Simulation summary

When Ta2AlC (0001) (P63/mmc) deposited on Fe3Si (111) (Fm-3m) is calculated with r2SCAN+rVV10, the work of separation is 5.01 J/m², the shortest distance across is 2.47 Å and the contact potential is 0.33 eV. We ran r2SCAN+rVV10 on Au (111) in contact with VC (001) and found that its work of separation is 1.68 J/m², its work of adhesion (at most twice the metal's surface energy) is 1.68 J/m², its contact angle is 68 degrees and its spacing is 2.41 Å. When Fm-3m GeTe(100) on I-42d AgAlS2(101) is calculated with r2SCAN+rVV10, the work of separation is 0.46 J/m², the shortest distance across is 2.50 Å and the interface dipole is -0.46 eV. When La2O2Se (0001) (P-3m1) deposited on SrWO4 (101) (I41/a) is calculated with r2SCAN+rVV10, the work of separation is 0.68 J/m², the shortest distance across is 2.43 Å and the interface dipole is 0.96 eV. When NbN (10-10) (P-6m2) deposited on LiCl (100) (Fm-3m) is calculated with r2SCAN+rVV10 (remark: this method failed a lab check: work of separation), the work of separation is 0.29 J/m². When TaB2 (0001) (P6/mmm) deposited on TiO2 (112) (I41/amd) is calculated with r2SCAN+rVV10 (remark: this method failed a lab check: work of separation), the work of separation is 2.17 J/m². When TaC (100) (Fm-3m) deposited on Bi4Te3 (01-15) (R-3m) is calculated with r2SCAN+rVV10 (remark: this method failed a lab check: work of separation), the work of separation is 0.87 J/m². We ran r2SCAN+rVV10 on In (101) in contact with CaF2 (111) (remark: this method failed a lab check: a work of adhesion's change between two substrates) and found that its work of separation is 0.29 J/m², its work of adhesion (at most twice the metal's surface energy) is 0.29 J/m² and its contact angle is 117 degrees.